Computed values

| formula | symmetry | method | result |
|---|---|---|---|
| orthorhombic Sr3Ni7N4 | Immm, No. 71 | PBEsol+DMFT at 600 K with a fixed double counting, paramagnetic | DMFT Sommerfeld coefficient per mole of formula units 77.1 mJ/(mol K²) |
| KLiZnS2 | I-4m2 | r2SCAN | elastic shear modulus 19 GPa; modulus of elasticity in tension 47 GPa |